BP(001) with a Rh overlayer
functional: r2SCAN with HSE06 band edges
remark: this method failed a lab check: a barrier's change between two contacts on one III–V crystal; this method failed a lab check: a barrier's change between two nitrides or other such compounds on Si or Ge
electron barrier: 1.36 eV
hole barrier: 0.586 eV

bilayer with PdSe₂ on top of ZrNI
functional: r2SCAN+rVV10 with HSE06 band edges
electron barrier from the lower sheet into the upper: 0.548 eV

Ni₃S₂(213̄1) (R32)/Nd₂O₂Te(103) (I4/mmm) junction
functional: r2SCAN+rVV10
shortest distance across: 2.07 Å
interface dipole: 1.02 eV

NiGe(101) (Pnma)/InSe(0001) (R3m) junction
functional: r2SCAN+rVV10
remark: this method failed a lab check: work of separation
work of separation: 0.671 J/m²

PtCoO₂(0001) (R3̄m)/Hf₃Si₂(100) (P4/mbm) junction
functional: r2SCAN+rVV10
work of separation: 6.63 J/m²
shortest distance across: 2.33 Å
contact potential: 1.87 eV

Sc₂Se₃(001) (Fddd)/RbLaO₂(101̄4) (R3̄m) junction
functional: r2SCAN+rVV10
work of separation: 0.934 J/m²
shortest distance across: 1.95 Å
interface dipole: 2.94 eV

NaCl(100) (Fm3̄m)/NaHoS₂(101̄4) (R3̄m) junction
functional: r2SCAN+rVV10
work of separation: 0.777 J/m²
shortest distance across: 2.75 Å
interface dipole: -0.788 eV

Cd(0001) (P6₃/mmc)/TaN(100) (Fm3̄m) junction
functional: r2SCAN+rVV10
work of separation: 1.20 J/m²
shortest distance across: 2.58 Å
contact potential: 0.979 eV

Fddd TiGe2(010) on Fm-3m Ir2P(111)
functional: r2SCAN+rVV10
work of separation: 3.06 J/m²
shortest distance across: 2.39 Å
contact potential: -0.441 eV

a-HfO₂ with a Pt overlayer
functional: r²SCAN
remark: a learned potential made the glass
work function of the parted electrode: 5.38 eV
unrelaxed work of separation: 1.49 J/m²

2L graphene
functional: r2SCAN+rVV10
remark: this method failed a lab check: work of separation
work of separation: 0.316 J/m²

Pd₃Te₂(110) (Cmcm)/AgCd₂GaS₄(010) (Pmn2₁) junction
functional: r2SCAN+rVV10
remark: this method failed a lab check: work of separation
work of separation: 0.976 J/m²

MoC(101̄1) (P6̄m2)/MoS₂(0001) (R3m) junction
functional: r2SCAN+rVV10
shortest distance across: 2.45 Å
interface dipole: -0.750 eV

Sr₂NBr(0001) (R3̄m) with a ZnS(111)A (F4̄3m) overlayer
functional: r2SCAN+rVV10 with HSE06 band edges
valence offset (film less substrate): -2.29 eV
conduction offset (film less substrate): -1.76 eV

Mg(0001) (P6₃/mmc)/B₆O(011̄2) (R3̄m) junction, coincidence cell 2
functional: r2SCAN+rVV10
remark: this method failed a lab check: work of separation
work of separation: 2.62 J/m²

InNbO₃ (R3̄), partner: Pd(001), face: (0 0 1)
functional: r2SCAN+rVV10
work of adhesion to Pd(001) by r2SCAN+rVV10: 1.82 J/m²
wetting ratio with Pd(001) by r2SCAN+rVV10: 0.43
energy of the interface with Pd(001) by r2SCAN+rVV10: 0.43 J/m²

Ca₂GeO₄(010) (Pnma) with a Si(110) (Fd3̄m) overlayer
functional: r2SCAN+rVV10 with HSE06 band edges
valence offset (film less substrate): 3.46 eV
conduction offset (film less substrate): -0.873 eV

InGaAs₂(001) with a Gd overlayer
functional: r²SCAN
interface energy: -3.56 J/m²

Ra(110) (Im3̄m)/ScPt(110) (Pm3̄m) junction
functional: r2SCAN+rVV10
work of separation: 1.33 J/m²
shortest distance across: 3.11 Å
contact potential: -1.36 eV

R-3m Sb2Te2Se(0001) on Ibam Ba2ZnSb2(010)
functional: r2SCAN+rVV10 with HSE06 band edges
valence offset (film less substrate): -0.618 eV
conduction offset (film less substrate): -1.03 eV

SnF₃(100) (Fm3̄m)/TbNiSb(100) (F4̄3m) junction
functional: r2SCAN+rVV10
work of separation: 1.03 J/m²
shortest distance across: 2.26 Å
interface dipole: 0.987 eV

a-Zr₀.₈La₀.₂O₁.₁₆N₀.₅/4H-SiC interface
functional: dielectric-dependent PBE0
remark: a learned potential made the glass
calculated insulator gap: 3.78 eV

TaPd (P4/nmm)
functional: r2SCAN+rVV10
work of adhesion to MgO(001) by r2SCAN+rVV10: 0.73 J/m²
energy of the interface with MgO(001) by r2SCAN+rVV10: 2.82 J/m²
wetting ratio with MgO(001) by r2SCAN+rVV10: 0.16

Hf-terminated SrHfO₃(101) covered by Pd(111)
functional: r2SCAN+rVV10 with HSE06 band edges
electron barrier: 3.31 eV